Calculated properties

Formula	Case	Theory	Remark	Result
an O vacancy with added SH near the interface of amorphous Al2O3 on amorphous InGaZnO4	0.6 Å into the amorphous Al2O3 from interface 1	TASK	one site in one model; one charge is only metastable; the glass itself may hold the carrier; the passivant doesn't stay bonded at the defect; includes a wider rearrangement of the stack; an unsure charge correction; the same calculation in HSE06 missed its lab check	thermodynamic transition level ε(+4/+3) relative to the valence band maximum of amorphous InGaZnO4 0.07 eV
an O vacancy with added N near the interface of amorphous SiO2 on amorphous InGaZnO4 (model 2)	1.2 Å into the amorphous InGaZnO4 from interface 1	HSE06	one site in one model; a metastable level; the glass itself may hold the carrier; this method missed its lab check	thermodynamic transition level ε(+2/+1) relative to the valence band maximum of amorphous InGaZnO4 0.98 eV